carborundum (P6_3mc), chlorine on the carbon sublattice at the C core of a basal 90° Shockley partial, 4H polytype, Burgers vector 1/3⟨1-100⟩, line along ⟨11-20⟩, glide plane (0001), core structure: glide set, with the single-period reconstruction, one defect per 12.3 Å of line by r2SCAN meta-GGA (remark: not checked against measurements) -> Fermi level above the bulk VBM at which the defect at the core changes between charge states +2 and +1 0.99 eV, Fermi level above the bulk VBM at which the defect at the core changes between charge states +1 and -1 1.59 eV, ε(+3/+2) − E_VBM in the bulk 1.36 eV, ε(+2/+1) − E_VBM in the bulk 1.81 eV, ε(+1/0) − E_VBM in the bulk 2.05 eV, ε(0/-1) − E_VBM in the bulk 2.45 eV
hydroxyl-covered monoclinic ZrO2(-111) with a bridging OH density of 4.5 × 10¹⁴ cm⁻², F atom (bonded to Hf, and to Zr of the surface; one of 2 alike) of intact adsorbed HfF4, θ = 0.75 nm⁻² by r²SCAN ΔSCF on r²SCAN+rVV10 geometries (remark: not checked against measurements; a bond of the surface opens) -> F 1s core-level shift (CLS) from the line of F bound to Hf in gas-phase HfF4 -2.42 eV, initial-state contribution to the F 1s core-level shift relative to F bonded to Hf in gas-phase HfF4 -0.80 eV, final-state component ΔE_final of the F 1s shift from F bonded to Hf in HfF4 gas -1.62 eV
α-cristobalite SiO2(101) with 4.9 single silanols per nm², reaction O-H* + BF3 → O-BF2* + HF (first ligand exchange), 1.63 nm² cell by transition-state theory on r²SCAN+rVV10 (remark: this method missed its lab check on barriers) -> log10 k for the surface reaction of the adsorbed reactant (k in s⁻¹, 300 °C) 6.9, log10 k for the surface reaction of the adsorbed reactant (k in s⁻¹, 400 °C) 7.7
interstitial H in amorphous InGaZnO4 (cooled at 270 K/ps), charge +1, as a hydroxyl whose O is bonded to In at 2.15 Å, Zn at 2.30 Å, In at 2.42 Å, with the next O 2.05 Å from H by r2SCAN meta-GGA (remark: a learned potential made the glass; this method's wavenumbers just missed their lab check) -> bond length d(O-H) 0.974 Å
heterostructure of SiO2 on 4H-SiC with (11-20) substrate orientation, Si vacancy (charge -3; spin moment 1 μB; 6.8 Å into the 4H-SiC from the interface; nearest its centre are C at 2.0 Å, C at 2.1 Å and C at 2.1 Å) in a stack by PBEsol on HSE06 geometries (remark: atoms' shifts narrowly missed their lab check; one small model of the interface) -> C 1s ΔBE due to the defect (initial state, single atom, r = 2.0 Å from the defect centre) -2.41 eV, defect-induced ΔEB(C 1s) (initial state, one atom 2.1 Å from the defect center, 3rd highest of 3 distinct values there) -2.61 eV, defect-induced chemical shift of the carbon 1s binding energy (initial state, one atom, 2nd highest value among 3 environments at 2.1 Å from the defect centre) -2.54 eV, defect-induced C 1s core-level binding energy shift (initial-state approximation, single atom at 2.1 Å from the defect centre, highest-valued of 3 groups there) -1.14 eV, initial-state Si 2p CLS due to the defect, average of 2 atoms at r = 3.0 Å from the defect center, the 3rd highest of 3 sets at that distance -1.53 eV, initial-state Si 2p shift from the defect for the 2nd highest-valued of 3 atom sorts at 3.0 Å from the defect's centre, averaged over 5 atoms -1.43 eV
surface-hydroxylated (0001) α-Al2O3 (areal density of bridging OH = 15.3 nm⁻²), C atom (bonded to 3 H and N; one of 6 alike) of intact adsorbed Ta(NtBu)(NMe2)3, θ = 0.73 nm⁻² by PBEsol ΔSCF on r²SCAN+rVV10 geometries (remark: its lab check passed, but had no case like this) -> C 1s BE (vs. E_vac of the adsorbate-free surface, one-point calibration to experiment) 289.70 eV
hexagonal gallium mononitride, Mg-P pair (MgGa–PN), minimum-energy configuration at every charge state by HSE06 hybrid DFT (remark: not checked against measurements) -> relaxation volume in charge state 0 16.3 Å³, biaxial strain coefficient of the formation energy, (001) plane, tensile strain positive, charge state q = 0 -424 meV/%, strain derivative of the defect formation energy under uniaxial tension along [100], charge state 0 -144 meV/%
(100) silicon with a 2×1 dimer reconstruction and every dimer atom singly H-terminated, etch step (*Si)2(*SiH)Si• + HCl(g) → (*Si)2(*SiH)SiCl + H(g) (the dangling bond taking Cl from HCl), A_cell = 1.18 nm² by rev-vdW-DF2//r²SCAN+rVV10 (remark: not checked against measurements) -> E_ads = E(surface + reactant) − E(surface) − E(reactant) -0.25 eV, ΔE_rxn with reactants and products at infinite separation 0.41 eV, E(adsorbed products) − E(separated reactants) 0.38 eV, desorption energy of the gas-phase product 0.03 eV
BN (F-43m), Cu on B's site, charge -1, spin 1/2, about Cs symmetry, nucleus: Cu with 4 N at 1.81 to 1.82 Å, part of the defect and with the most spin by r²SCAN on HSE06 geometries (remark: not checked against measurements) -> CQ(⁶³Cu) 52.2 MHz
β-Si3N4(0001) with respective NH2 and NH surface densities of 6.0 and 6.0 nm⁻², reaction Al-N-H* + AlMe3 → Al-N-AlMe2* + CH4 (next cycle's ligand exchange; following N-H* + AlMe3 → N-AlMe2* + CH4 and then N-AlMe2* + NH3 → N-AlMe(NH2)* + CH4 and then N-AlMe(NH2)* + NH3 → N-Al(NH2)2* + CH4; the grafted Al is bonded to one N and two NH2 of the surface), A_cell = 1.50 nm² by rev-vdW-DF2//r²SCAN+rVV10 (remark: not checked against measurements) -> E(pre-reaction complex) − E(surface) − E(gas-phase reactant) -1.62 eV
wurtzite AlN (P63mc), Co on Al's site, charge +2 by PBEsol (partly with r²SCAN force constants) + T-matrix (remark: not checked against measurements; the defect's scattering is probably a little low; a charged defect's resonance can depend on the cell's size; from a small supercell, whose images affect the defect strongly) -> lowest resonance frequency in phonon scattering from the phase shifts, including broad resonances 5.8 THz
Co (P63/mmc), step along [-12-10] on the (10-10) surface, unreconstructed, terrace ending in a close pair of planes, one layer high, from the vicinal (30-31) surface with terraces 11.9 Å wide, lowest-energy edge termination in PBEsol, whose least coordinated atom is Co with 8 neighbours by r²SCAN+rVV10 on rescaled PBEsol geometries (remark: this method missed its lab check) -> step energy per repeat unit along the edge 320 meV, step formation energy β per unit length 129.6 meV/Å
silicon substituted on the hafnium site at the 180° domain wall on (010) in ferroelectric Pca2_1 HfO2, polar layers in register with the tetragonal pattern kept, -2% biaxial strain normal to the polar axis, 0 charge state, defect at non-polar parent-cell coordinates (0, 0, 0), one defect per 52 Å² wall area, wall motion without O leaving its cation tetrahedron by LDA on r²SCAN+rVV10 geometries (remark: not checked against measurements; may be far too low, as this method favours a form midway through the step) -> barrier to domain-wall motion in the defect-free reference, same wall area 0.064 eV
adsorbate-free Mo(110), C atom (bonded to H and 2 C, and to 3 Mo of the surface) of intact adsorbed MgCp2, θ = 0.89 nm⁻² by PBEsol ΔSCF on r²SCAN+rVV10 geometries (remark: not checked against measurements; partly dissociated, with a bond stretched by over 18%) -> core-level C 1s binding-energy shift (relative to C bonded to H, 2 C and Mg in gaseous MgCp2, after adding the adsorbate-free surface's work function) -0.26 eV
gaseous CoCl2(NH2), name: amidodichlorocobalt by G0W0@ωB97X-D3(BJ)//ωB97X-D3(BJ) (remark: not checked against measurements) -> binding energy of the occupied level numbered 1 from the HOMO, degenerate sets counted once 10.9 eV, binding energy of the occupied level numbered 2 from the HOMO, degenerate sets counted once 11.2 eV, binding energy of the occupied level numbered 3 from the HOMO, degenerate sets counted once 11.2 eV, binding energy of the occupied level numbered 4 from the HOMO, degenerate sets counted once 11.3 eV, binding energy of the occupied level numbered 5 from the HOMO, degenerate sets counted once 11.4 eV, binding energy of the occupied level numbered 6 from the HOMO, degenerate sets counted once 11.4 eV
H diffusion along the Σ9 (114)[1-10] symmetric tilt grain boundary in bcc W by RPBE (remark: the same calculation in r2SCAN missed its lab check) -> segregation energy from the W lattice interior, most stable bulk site as reference (negative = stable segregation) -1.02 eV
molybdenum mononitride (Pnma), boron trapped by the molybdenum vacancy, B in 3-fold N coordination by r2SCAN meta-GGA -> closest B-N contact 1.49 Å, B offset from the closest perfect-lattice Mo position (a vacancy) 0.91 Å
columbium carbide (Fm-3m), Au diffusing by the vacancy mechanism, occupying the C lattice site, associated with a missing C atom by RPBE on r²SCAN geometries (remark: the same calculation in r2SCAN missed its lab check; the ideal crystal is unstable in this method) -> activation energy for diffusion with a frozen-in vacancy concentration 3.10 eV
As vacancy–H complex in the interface region of Al2O3 on the As-terminated (001) surface of GaAs, depth 0.7 Å in the GaAs, upper As-terminated (001) face against Al2O3, interface 1 by r2SCAN meta-GGA (remark: one site in one model; includes a wider rearrangement of the stack; the defect moves or rebonds away from this site; its depth differs with its charge; not checked against measurements) -> energy released on binding a free H atom, with the defect in charge state -1 both before and after 2.98 eV, binding energy relative to an isolated H atom with the Fermi level at midgap of GaAs (positive = bound) 3.01 eV
adsorbate-free Cu(100), surface Cu atom (bonded to 8 Cu, and to Si and I of the adsorbate; 0.1 Å above the adsorbate-free surface's top heavy atom; one of 2 alike) beside reacted SiH2I2 (split into SiH2 (on Cu) and 2 × I (on Cu)), θ = 0.99 nm⁻² by r²SCAN on r²SCAN+rVV10 geometries (remark: other products may be lower) -> ground-state q_Bader(Cu) -0.01 e, Bader charge of Cu with the core hole (hole charge included) 0.51 e
RhCl3 + HBr → RhBrCl2 + HCl (gas-phase protonolysis) by ωB97X-D3(BJ) (remark: a ground state's spin is unsure) -> r_Rh–Br (new bond in product 1) 2.29 Å, Mayer bond order between the newly bonded Rh and Br atoms in the first product 1.13, first product's Hirshfeld charge on rhodium 0.44 e
the gas-phase dissociative electron attachment e⁻ + Hf(OMe)4(OMe2) → Hf(OMe)3(OMe2) + OCH3⁻ by ωB97M-V//ωB97X-D3(BJ) (remark: not checked against measurements) -> 0 K thermochemical limit for the reaction 3.69 eV
amorphous Ga-Zn-O with Ga:Zn = 1:1, Ga atom (neighbours O at 1.80, 1.87 and 1.94 Å; H at 1.61 Å; nearest metal Ga at 3.19 Å; 1.61 Å from the defect) at an O vacancy holding two H (charge +2; as one H on metal and a hydroxyl; the missing O was bonded to 2 Ga and 1 Zn; nearest metals Ga at 1.8 Å, Zn at 2.2 Å, Ga at 2.9 Å, Zn at 3.1 Å and Ga at 3.2 Å) by HSE06 on r²SCAN geometries (remark: such values missed their lab check; a learned potential made the glass) -> ⁷¹Ga quadrupole coupling constant (C_Q) 16.1 MHz, η (EFG) 0.81
TiSi2 (Fddd), Ta migration by the interstitial mechanism, axes a < b < c by PBEsol on r²SCAN geometries (remark: not checked against measurements) -> energy of the true interstitial relative to the lowest-energy configuration, in which it occupies a host site 0.53 eV
amorphous Ga-Zn oxide (Ga:Zn = 5:1), Zn atom (bonded to 4 O; 3.94 Å from the defect) at interstitial H (charge -1; as a hydroxyl; nearest metals Ga at 2.4 Å, Ga at 2.5 Å, Ga at 2.9 Å, Ga at 3.0 Å and Ga at 3.2 Å) by r2SCAN meta-GGA (remark: not checked against measurements; a learned potential made the glass; metals trap two of the electrons; includes a lasting rearrangement of the glass; without the cell's charged background, about 0.2 eV higher per unit of positive charge; with the core hole its sign may differ) -> Zn 1s XPS binding energy shift (initial-state approximation) referenced to the mean of all Zn sites in the defect-free film 0.03 eV, initial-state Zn 1s core-level shift (CLS) from the same atom's binding energy in the pristine structure -0.11 eV
gaseous AlCl2(hmds), name: (bis(trimethylsilyl)amido)dichloroaluminium by binary-encounter-Bethe (BEB) theory on G0W0 levels//ωB97X-D3(BJ) (remark: not checked against measurements) -> electron energy at which the ionization cross section peaks 69 eV
Ag (Fm-3m), N trapped at a vacancy, N next to 5 Ag, including the vacancy's formation, N taken from NH3 with release of H2 by RPBE on rescaled r²SCAN geometries (remark: not checked against measurements; a site further from the vacancy may bind it more) -> heat of solution without zero-point correction 4.85 eV, heat of solution with the ZPE correction calculated in r2SCAN 4.41 eV
ScAl (Pm-3m), He migration by the interstitial mechanism by r2SCAN meta-GGA (remark: not checked against measurements) -> migration barrier for 3D diffusion without ZPE correction 0.40 eV, migration energy for three-dimensional diffusion including zero-point energy 0.38 eV
β-Ga2O3 (C2/m), Li on Ga's site next to N on O's site, charge 0, spin 1/2, on the O site with 3 Ga at a mean 1.91 Å and the Ga site with 6 O at a mean 2.00 Å, about C1 symmetry, nucleus: O with 3 Ga at 1.83 to 1.94 Å, 2.83 Å from the atom with the most spin by PBEsol on HSE06 geometries -> ¹⁷O Fermi contact term -6.65 MHz, uniaxial hyperfine constant b of the oxygen-17 nucleus (A∥ = a + 2b) -3.86 MHz, ¹⁷O CQ 6.63 MHz, Voronoi spin population of the atom 0.022 electrons
second intermediate in the aqueous oxidation of the Si-H bond of Si(SiH3)2(OH)-H (a cluster model of silicon) by H2O2 with HCl, 3 further explicit waters, etchant at 1 mol/L, its parts already together, multistep oxidation; at this point: adduct by ωB97M-V/SMD//B3LYP-D4 -> Wiberg bond order (WBO) of the silicon–hydrogen bond to the leaving group 0.93, intrinsic atomic orbital (IAO) charge on the Si center 0.61 e, leaving-hydrogen IAO charge -0.14 e
amorphous In-Zn-O with In:Zn = 1:5, In atom (bonded to 5 O at 2.09 to 2.22 Å), undefected host, quenched structure no. 3 by LAK on r²SCAN geometries (remark: such values missed their lab check, which had only other elements; a learned potential made the glass) -> C_Q(¹¹⁵In) 146 MHz
MoP (P-6m2), dissolved Mn, rich limits set by the pure elements or spontaneous vacancies, ignoring other compounds by RPBE on r²SCAN geometries (remark: the same calculation in r2SCAN missed its lab check; this route is in doubt) -> equilibrium activation energy for diffusion by the P vacancy mechanism, relative to its most stable site (Mo-rich limit) 4.09 eV, equilibrium activation energy for diffusion by the P vacancy mechanism, relative to its most stable site (P-rich limit) 7.85 eV